{"formula": "glassy InGaZnO₄", "case": "O atom (bonded to 1 In, 1 Ga and 2 Zn; 3.32 Å from the defect) at an O vacancy (charge +2; the missing O was bonded to 1 In, 1 Ga and 1 Zn; nearest metals Ga at 2.3 Å, In at 2.5 Å, Zn at 2.7 Å, Ga at 2.7 Å and Ga at 3.2 Å)", "xc": "LAK on r2SCAN geometries", "remark": "such values missed their lab check; a learned potential made the glass", "¹⁷O C_Q [MHz]": 1.79}